First-principles data

| crystal | case | functional | remark | result |
|---|---|---|---|---|
| gaseous SiMe3(NMe2) | name: (dimethylamino)trimethylsilane (DMATMS) | CCSD(T)//ωB97X-D3(BJ) | not checked against measurements | IP_vert 8.16 eV; first adiabatic ionization energy 7.63 eV |
| gaseous Si2H5Cl | name: chlorodisilane | CCSD(T)//ωB97X-D3(BJ) | - | IP_vert 10.50 eV; first adiabatic ionization energy 9.57 eV; adiabatic electron affinity 0.10 eV |
| gaseous NbFCl2 | name: dichlorofluoroniobium | PBE0-D3(BJ)//ωB97X-D3(BJ) | not checked against measurements | IP_vert 8.45 eV; first adiabatic ionization energy 8.20 eV; vertical EA 1.36 eV; adiabatic electron affinity 1.72 eV; anion VDE 2.18 eV |
| gaseous GeCl2I2 | name: dichlorodiiodogermane | PBE0-D3(BJ)//ωB97X-D3(BJ) | - | IP_vert 9.59 eV |
| gaseous BiMe | name: methylbismuth | CCSD(T)//ωB97X-D3(BJ) | not checked against measurements | IP_vert 7.49 eV; vertical EA 0.93 eV; adiabatic electron affinity 1.03 eV; anion VDE 0.99 eV |
| gaseous CF3CH2CF3 | name: 1,1,1,3,3,3-hexafluoropropane | ωB97M-V//ωB97X-D3(BJ) | unsure, as CCSD(T) disagrees | IP_vert 13.80 eV |
| gaseous RhH2Cl | name: chlorodihydridorhodium | PBE0-D3(BJ)//ωB97X-D3(BJ) | not checked against measurements; a species has a lower, rearranged form | IP_vert 9.41 eV; vertical EA 1.33 eV; adiabatic electron affinity 2.38 eV |
| gaseous B(NH2)2 | name: diamidoboron | PBE0-D3(BJ)//ωB97X-D3(BJ) | not checked against measurements | IP_vert 7.86 eV; first adiabatic ionization energy 5.89 eV; adiabatic electron affinity -0.10 eV; anion VDE 0.10 eV |